Simulation summary

With r²SCAN, we obtain for LaNi2As2 in I4/mmm a shear modulus of elasticity of 41 GPa.

With r²SCAN, we obtain for strontium zinc oxide in Pnma a shear modulus of elasticity of 55 GPa and a Young's modulus of 139 GPa.

Calculations on Ag2CdSiS4 in I-4 with r²SCAN yield a shear modulus of elasticity of 16 GPa and a Young's modulus of 43 GPa.

With r²SCAN, we obtain for Ca3Lu4O9 in C2/m a shear modulus of elasticity of 65 GPa and a Young's modulus of 169 GPa.

Calculations on NbGaAl in Imm2 with r²SCAN yield a shear modulus of elasticity of 27.7 GPa and a Young's modulus of 77.7 GPa.

Calculations on CsSr₂Ni₂Ir₄Ge₂Si₂As₂ in I4/mmm with r²SCAN yield a shear modulus of elasticity of 49 GPa and a Young's modulus of 120 GPa.

Calculations on NaSr₂(SO₄)(SeO₄)(OH) in P3₁21 with r²SCAN yield a shear modulus of elasticity of 22 GPa and a Young's modulus of 58 GPa.

Calculations on Pt4InGe3 in Cmc21 with r²SCAN yield a shear modulus of elasticity of 55 GPa and a Young's modulus of 147 GPa.

With r2SCAN+rVV10, we obtain for Ba₂Bi₂O₇ in Imma a shear modulus of elasticity of 57 GPa and a Young's modulus of 147 GPa.

Calculations on PaFe4B in P6/mmm with r²SCAN yield a shear modulus of elasticity of 73 GPa and a Young's modulus of 191 GPa.

Calculations on ScZrCoNi₂ZnSb₃ in P3m1 with r2SCAN+rVV10 yield a shear modulus of elasticity of 59 GPa and a Young's modulus of 152 GPa.

With r²SCAN, we obtain for Ti₃Nb₂Ru₂ in R3̄m a shear modulus of elasticity of 83 GPa and a Young's modulus of 217 GPa.

Calculations on Ca₈La₈MnFe₈Ta₇O₄₈ in P1 with r2SCAN+U yield a shear modulus of elasticity of 63 GPa and a Young's modulus of 166 GPa.

Calculations on Y₂ZnSe₄ in Fd3̄m with r²SCAN yield a shear modulus of elasticity of 26 GPa and a Young's modulus of 68 GPa.

Calculations on copper peroxide in Pnnm with r2SCAN+rVV10 yield a shear modulus of elasticity of 65 GPa and a Young's modulus of 175 GPa.

Calculations on ZrTe in P-6m2 with r²SCAN yield a shear modulus of elasticity of 58 GPa and a Young's modulus of 147 GPa.